Q: What does r²SCAN+rVV10 give for a neutral P-on-Cr antisite (P<sub>Cr</sub>) in CrPO<sub>5</sub> (Cc, no. 9) (pure-element reservoirs, 28-atom supercell)?
A: The formation energy is 0.92 eV.

Task: estimate the PET-MAD-S 1.6 (machine-learned potential) result for a neutral N interstitial in Ni4Ga3Ge (R3) (32-atom cell, from the pure elements).
Answer: formation energy 2.41 eV